Computed values

| Compound | Space group | System | Theory | Remark | Result |
|---|---|---|---|---|---|
| an extra In atom in amorphous Si3N4 | - | charge +2, Fermi level at mid-gap, mean over cells' lowest sites | PBEsol on r2SCAN geometries | not checked against measurements; a learned potential made the glass; the guest binds to a flaw of the glass in some cells; the glass settled further in some cells | E_sol (ref. bulk In) 2.49 eV; incorporation energy relative to an isolated In atom -0.23 eV |
| Ir | Fm-3m | B trapped at a vacancy, B next to 5 Ir, including the vacancy's formation, B taken from B2H6 with release of H2 | r2SCAN | not checked against measurements | solution energy without ZPE correction 1.59 eV; zero-point-corrected energy of solution ΔE_sol 1.25 eV |
| PSG with a 1:8 P:Si atomic ratio (modeled as Si32P4O74) | - | one triplet O2 molecule, energetically preferred site in one glass model, centered 3.21 Å from the nearest atom of the unperturbed network, closest approach O–O at 3.22 Å | rev-vdW-DF2 on r2SCAN+rVV10 geometries | not checked against measurements; the glass is a bond-switching model; the search can miss sites where the gas takes an electron or reacts | insertion energy (from the gas phase, negative when bound) -0.32 eV |
| amorphous Si2N2O with one added Cu atom | - | charge state -1, EF at midgap, averaged over the lowest-energy site of each cell | r2SCAN | not checked against measurements; a learned potential made the glass; the guest binds to a flaw of the glass in some cells | E_sol (ref. bulk Cu) 1.81 eV; incorporation energy relative to an isolated Cu atom -2.09 eV |
| tantalum metal | Im-3m | F–vacancy complex, vacancy creation plus F insertion from a F2 gas reservoir, F–Ta coordination number 5 | r2SCAN | not checked against measurements | solution energy without ZPE correction -0.66 eV; zero-point-corrected energy of solution ΔE_sol -0.65 eV |
| niobium(IV) carbide | Fm-3m | H interstitial (H_i), energetically preferred site, H with 1 neighboring C, referenced to H2 gas | PBEsol on rescaled r2SCAN geometries | not checked against measurements; the defect's cell may have distorted, which slightly raises its energy | solution energy without ZPE correction 1.90 eV; solution energy with zero-point vibrational energy (ZPVE) evaluated at the r2SCAN level 2.05 eV |
| amorphous Al2O3 with one added Sc atom | - | charge state +1, EF at midgap, averaged over the lowest-energy site of each cell | r2SCAN+rVV10 on r2SCAN geometries | not checked against measurements; a learned potential made the glass; the glass settled further in some cells; charge or spin leaves the guest in some cells | E_sol (ref. bulk Sc) -1.49 eV; incorporation energy relative to an isolated Sc atom -5.68 eV |
| RhAl | Pm-3m | F trapped at a vacancy of Rh, F next to 2 Al, including the vacancy's formation, F taken from F2 gas, removed Rh referred to the pure element | RPBE on rescaled r2SCAN geometries | not checked against measurements | solution energy without ZPE correction 0.23 eV; solution energy with zero-point vibrational energy (ZPVE) evaluated at the r2SCAN level 0.24 eV |
| an extra In atom in amorphous Al2O3 | - | charge +3, Fermi level at mid-gap, mean over cells' lowest sites | PBEsol on r2SCAN geometries | not checked against measurements; a learned potential made the glass | E_sol (ref. bulk In) 2.09 eV; incorporation energy relative to an isolated In atom -0.64 eV |
| amorphous La2Si2O7 with one added Li atom | - | charge state +1, EF at midgap, averaged over the lowest-energy site of each cell | PBEsol on r2SCAN geometries | not checked against measurements; a learned potential made the glass; the glass settled further in some cells | E_sol (ref. bulk Li) -2.33 eV; incorporation energy relative to an isolated Li atom -4.01 eV |
| porous methylated silica glass (SiCOH) containing two CH3 groups per three Si (modeled by Si27C18O45H54) | - | one NH3 molecule, guest in the most stable position of one cell, its centre 2.77 Å from the nearest atom of the empty glass, nearest guest–host pair H–O at 2.31 Å | rev-vdW-DF2 on r2SCAN+rVV10 geometries | not checked against measurements; the glass is a bond-switching model | insertion energy (from the gas phase, negative when bound) -0.42 eV |
| amorphous SiBCN with 8 at.% H (Si28B24N54C8H10 model) | - | one H2 molecule, energetically preferred site in one glass model, centered 2.82 Å from the nearest atom of the unperturbed network, closest approach H–H at 2.68 Å | rev-vdW-DF2 on r2SCAN+rVV10 geometries | not checked against measurements; the glass is a bond-switching model; for the intact gas, which may also react with the glass | insertion energy (from the gas phase, negative when bound) -0.19 eV |
| titanium trialuminide | I4/mmm | Zn on the Al site (Zn_Al), energetically preferred site among the inequivalent ones | PBEsol on r2SCAN geometries | not checked against measurements | defect formation energy of dissolved Zn, chemical potentials fixed by bulk Zn and bulk Al 0.47 eV |
| tantalum disilicide | P6222 | Zn on the Si site (Zn_Si) | PBEsol on r2SCAN geometries | not checked against measurements | defect formation energy of dissolved Zn, chemical potentials fixed by bulk Zn and bulk Si 0.81 eV |
| standard-density a-SiO2 network prepared by the bond-switch technique | - | one H2O molecule, guest in the most stable position of one cell, its centre 2.32 Å from the nearest atom of the empty glass, nearest guest–host pair H–O at 1.85 Å | r2SCAN+rVV10 | not checked against measurements; the glass is a bond-switching model | insertion energy (from the gas phase, negative when bound) -0.61 eV; zero-point energy correction to the solution energy 0.14 eV |
| a-GeS2 | - | one Ar atom, guest in the most stable position of one cell, its centre 3.25 Å from the nearest atom of the empty glass, nearest guest–host pair Ar–Ge at 3.40 Å | rev-vdW-DF2 on r2SCAN+rVV10 geometries | not checked against measurements; a learned potential made the glass | insertion energy (from the gas phase, negative when bound) -0.15 eV |
| hydrogenated amorphous silicon, with 10% H (modelled as H12Si108) | - | one NO molecule, at one cell's lowest site, centred 2.22 Å from the nearest atom of the undisturbed glass, closest contact N to H 2.40 Å | r2SCAN on r2SCAN+rVV10 geometries | not checked against measurements; a learned potential made the glass; the search can miss sites where the gas takes an electron or reacts; for the intact gas, which may also react with the glass | insertion energy (from the gas phase, negative when bound) 0.11 eV |
| cobalt disilicide | Fm-3m | Ag on the Si site (Ag_Si), rich conditions defined by equilibrium with the elemental solids or by vacancy formation energies falling to zero, other intermetallic or compound phases disregarded | RPBE on r2SCAN geometries | not checked against measurements | heat of solution of bulk silver at the Co-rich limit 1.88 eV; heat of solution of bulk silver at the Si-rich limit 2.50 eV |
| hafnium mononitride | Fm-3m | Li interstitial (Li_i) | r2SCAN | not checked against measurements | dissolution energy of Li, referenced to bulk Li 4.66 eV |
| an extra Cu atom in amorphous Zr41Si11N48 | - | relaxed from the largest voids, mean over sites | RPBE on r2SCAN geometries | not checked against measurements; a learned potential made the glass | E_sol (ref. bulk Cu) 0.75 eV |
| B/P co-doped amorphous silica (3 B and 2 P per 14 Si, Si28B6P4O75 supercell) | - | one N2 molecule, guest in the most stable position of one cell, its centre 3.05 Å from the nearest atom of the empty glass, nearest guest–host pair N–O at 2.91 Å | rev-vdW-DF2 on r2SCAN+rVV10 geometries | not checked against measurements; the glass is a bond-switching model | insertion energy (from the gas phase, negative when bound) -0.18 eV |
| tungsten monocarbide | P-6m2 | H interstitial (H_i), most stable position, H coordination: 3 W + 6 C, H source: H2(g) | PBEsol on rescaled r2SCAN geometries | not checked against measurements | solution energy without ZPE correction 0.56 eV; solution energy with zero-point vibrational energy (ZPVE) evaluated at the r2SCAN level 0.72 eV |
| niobium subnitride | P-31m | Cu on the N site (Cu_N), energetically preferred site among the inequivalent ones | RPBE on r2SCAN geometries | not checked against measurements | heat of solution of copper (references: bulk Cu, N2) 5.47 eV |
| Ti5Si3 | P63/mcm | interstitial Cu | r2SCAN | not checked against measurements | dissolution energy of Cu, referenced to bulk Cu 1.38 eV |